Computed values

* NH2 adsorbed on unsupported graphene, molecular adsorption, coverage 0.77 nm⁻²: r2SCAN+rVV10 (remark: not checked against measurements) Ead (negative values indicate attraction to the surface) -0.16 eV
* second transition state in the aqueous cleavage of the Si-H bond of Si(SiH3)F2-H (a cluster model of silicon) by HF2⁻, 3 further explicit waters, etchant at 1 mol/L, associative path; at this point: Si-F forms and H transfer: ωB97M-V/SMD//B3LYP-D4 Wiberg index of the scissile Si–H bond to the leaving group 0.81, intrinsic atomic orbital (IAO) charge on the Si center 1.39 e, partial charge on the leaving hydrogen from intrinsic atomic orbital analysis -0.26 e, Si-F WBO (bond being formed) 0.19
* Ru(0001), with a quarter layer of O in hcp hollows (2×2), C atom (bonded to N and 3 C) of intact adsorbed tBuNH2, coverage 0.99 per nm²: r2SCAN+rVV10 carbon–nitrogen bond length 1.51 Å, shortest C–C bond length 1.52 Å, length of the longest carbon–carbon bond 1.53 Å, vertical offset Δz from the highest non-H atom of the pre-adsorption surface 2.3 Å
* gas-phase dissociative electron attachment e⁻ + AlMeBr2 → AlMeBr⁻ + Br: ωB97M-V//ωB97X-D3(BJ) (remark: not checked against measurements) thermochemical onset at 0 K 2.66 eV
* beta-silicon nitride, vacancy–O complex (V_Si–O_i), charge -3, spin 1/2, about Cs symmetry, nucleus: Si with 4 N at 1.72 to 1.75 Å, 2.47 Å from the atom with the most spin, mean of 2 alike: DD-PBE0 on HSE06 geometries (remark: the isotropic part lacks core polarization) ²⁹Si Fermi contact term -2.46 MHz, A_dip(²⁹Si) (A∥ = A_iso + 2A_dip) -2.79 MHz
* surface reaction CH3CHNH_ads → CH3CNH_ads + H_ads on single-crystal Rh(111): harmonic transition-state theory on r2SCAN+rVV10//rev-vdW-DF2 (remark: the same calculation in rev-vdW-DF2 missed its lab check on barriers; the slab's lower magnetic state isn't used) log10 k_fwd (s⁻¹) at 200 °C 10.9, log10 k_fwd (s⁻¹) at 300 °C 11.3, log10 k_fwd (s⁻¹) at 400 °C 11.6, log10 kb (s⁻¹ per site, unit coverages) at 300 °C 5.8, log10 of the reactive sticking coefficient at 300 °C 0.0
* half-Heusler MgPdSb: r2SCAN+SOC (remark: not checked against measurements) total Fermi surface area, summed over both spins 25.8 Å⁻², average Fermi velocity 8.94 ×10⁵ m/s, g(EF), electronic density of states per atom at the Fermi level 0.401 states/(eV atom)
* wurtzite-type AlN(0001) capacitor with Ti-terminated TiC(111) electrodes at zero bias, single-domain film of 8 cation layers, sharp interfaces, rocksalt TiC electrodes strained to the film lattice: r2SCAN+rVV10 (remark: not checked against measurements) out-of-plane polarization at the film center normalized to the bulk value 101 %
* (111)-oriented germanium in which every top surface atom carries one H atom, etch step (*Ge)3GeH + HF(g) + NH3(g) → (*Ge)3GeF + H2(g) + NH3(g) (HF replacing H, with NH3 as the proton's relay), periodic slab with a lateral area of 1.25 nm²: r2SCAN+rVV10 (remark: not checked against measurements) energy of co-adsorption of both molecules prior to reaction (exothermic negative) -0.90 eV, ΣE(isolated products) − ΣE(isolated reactants) -0.40 eV, energy of reaction from infinitely separated reactants to surface-bound products prior to desorption -0.65 eV, total desorption energy of the two gaseous products 0.25 eV
* 4H-silicon carbide in No. 186, F–O complex (F_i–O_i), 4H polytype, charge -1, Cs symmetry, local vibrational mode: the only one, an asymmetric C-O-Si stretch: r2SCAN isotopic shift in harmonic frequency when the defect's ¹⁶O is replaced by ¹⁸O -36.2 cm⁻¹, change in harmonic vibrational frequency when carbon-13 replaces one carbon-12 atom 1.43 Å from the defect's oxygen -15.7 cm⁻¹
* gas-phase dissociative ionization e⁻ + HMe-amd → CH3NC(CH3)NH⁺ (rearranged) + CH3 + 2 e⁻, parent molecule: N,N'-dimethylacetamidine: PBE0-D3(BJ)//ωB97X-D3(BJ) thermochemical onset at 0 K 9.66 eV
* the gas-phase dissociation Mg(NEtMe)(OH)⁺ → Mg(OH)⁺ + NEtMe: ωB97M-V//ωB97X-D3(BJ) (remark: not checked against measurements) D(0 K) 3.06 eV
* wurtzite GaN with 16.7% B on the cation sublattice, zero stress, one Ga40B8N48 special quasirandom structure (SQS): HSE06 (remark: this method missed its lab check) theoretical energy gap (counting any defect levels) 3.46 eV
* NiSi2 (nickel disilicide) in No. 225, free-standing (111) slab, 1.55 nm thick,, slab of 15 atomic layers cleaved to leave Si 0.78 Å above the underlying Ni plane on each face: r2SCAN (remark: this method missed its lab check on elements' work functions) work function 4.69 eV
* hydroxylated monoclinic ZrO2(-111) surface (4.5 bridging OH/nm²), surface O atom (bonded to 3 Zr, and to Hf of the adsorbate; 1.1 Å below the adsorbate-free surface's top heavy atom) beside the adsorbed product of the step O-H* + HfCl4 → O-HfCl3* + HCl, coverage = 0.75/nm2: r2SCAN+rVV10 (remark: the product may have lower forms) length of the shortest oxygen–zirconium bond 2.16 Å, O-Zr bond length (max) 2.34 Å, substrate–adsorbate bond distance d(O–Hf) 2.13 Å
* the reaction Co(NO)* → Co* + NO* on Si-terminated CoSi2(111) precovered with 2.7 Co per nm², 1.12 nm² cell: rev-vdW-DF2 (remark: the program warned about an electronic state) Co-N bond length in the transition state (breaking bond) 2.42 Å, absolute value of the transition-state imaginary frequency, frozen slab 117 cm⁻¹, transition-state net Bader charge of the adsorbate -0.92 e, ΔZPE‡ (forward) -0.07 eV
* CH3C(CH2)N* dissociation into CH3CN* and CH2* on Cu(111): optB88-vdW//rev-vdW-DF2 (remark: not checked against measurements) reaction energy relative to isolated adsorbed species, without coadsorbate interactions 1.06 eV
* gaseous SnH: ωB97M-V//PBE0-D3(BJ) (remark: spin-orbit coupling is treated only roughly) spin multiplicity of the lowest-energy spin state 2
* isolated system of one neutral oxygen atom and one neutral titanium atom, lowest state identified, spin-unrestricted SCF: scalar-relativistic r2SCAN net number of unpaired electrons at 0.4 Å 0.00, net number of unpaired electrons at 0.45 Å 2, net number of unpaired electrons at 0.5 Å 2, net number of unpaired electrons at 0.6 Å 4, net number of unpaired electrons at 0.7 Å 2, net number of unpaired electrons at 0.8 Å 2
* aqueous oxidation of the Si-Si bond of Si(OH)-Si across the dimer of a nine-atom cage cut from Si(100) and capped with H (a cluster model of silicon) by HO2⁻, extra explicit H2O: 3, etchant: 1 mol/L, reaction type: multistep oxidation: ωB97M-V/SMD//B3LYP-D4 (remark: this method missed its lab check) gas-phase electronic term ΔE‡_gas of the Gibbs energy of activation at 25 °C 5.7 kJ mol⁻¹, implicit solvation contribution to the free energy barrier at 25 °C 18.6 kJ mol⁻¹, ZPE part of the Gibbs barrier (25 °C) 1.9 kJ mol⁻¹, thermal enthalpy part of the Gibbs energy barrier at 25 °C -3.3 kJ mol⁻¹, activation entropy term −TΔS‡ at 25 °C 11.0 kJ mol⁻¹
* amorphous-phase Ga2O3, O atom (bonded to 3 Ga; 3.54 Å from the defect) at interstitial H (charge -1; as H on metal; nearest metals Ga at 1.5 Å, Ga at 2.9 Å, Ga at 2.9 Å, Ga at 3.0 Å and Ga at 3.3 Å): r2SCAN (remark: not checked against measurements; a learned potential made the glass; usually not the lowest form at this charge; without the cell's charged background, about 0.2 eV higher per unit of positive charge; with the core hole its sign may differ) ΔEB(O 1s, initial state) with respect to the pristine-film O average 0.22 eV, O 1s binding energy shift in the initial-state approximation, relative to the same atom without the defect -0.07 eV
* Langmuir–Hinshelwood step MoO2Cl2* + Si* → MoO2Cl* + SiCl* on the (110) surface of Mo precovered with 16.9 Si per nm², simulation cell of 1.12 nm² in the surface plane: harmonic transition-state theory on RPBE//rev-vdW-DF2 (remark: the surface itself rearranges; the layer rearranges into a higher form than its reference, and a lower one may exist; a ligand has nearly left the adsorbed molecule) common logarithm of the rate constant of the forward reaction in s⁻¹ per site, at 200 °C and unit coverages 5.1, common logarithm of the rate constant of the forward reaction in s⁻¹ per site, at 300 °C and unit coverages 6.4, common logarithm of the rate constant of the forward reaction in s⁻¹ per site, at 400 °C and unit coverages 7.3
* beta-Sn [1-10](221) STGB: r2SCAN (remark: r2SCAN puts another bulk phase lower; the boundary is a wide layer) smallest Sn-Sn interatomic spacing 2.91 Å
* a-SiO2 slab with 4.1 surface OH per nm², reaction [CH3O3S]* + MoCl5 → Cl* + [CH3O3S]MoCl4 at a full inhibitor layer of methanesulfonic acid (bound by MeSO3H + OH* → CH3SO3* + H2O; 3.4 per nm²), 1.45 nm² periodic slab, gas held at 10 Pa: transition-state theory on HSE06-D3(BJ)//r2SCAN+rVV10 (remark: not checked against measurements; a structure isn't fully relaxed; from a constrained structure, not a true saddle; one patch of a glass that a learned potential made; the slab has a lower form; with estimated vibrations) log10 of the site-normalised net rate (s⁻¹) at 250 °C, parallel reactions not considered -5.2, log10 of the site-normalised net rate (s⁻¹) at 400 °C, parallel reactions not considered -4.2, log10 of the site-normalised net rate (s⁻¹) at 550 °C, parallel reactions not considered -3.5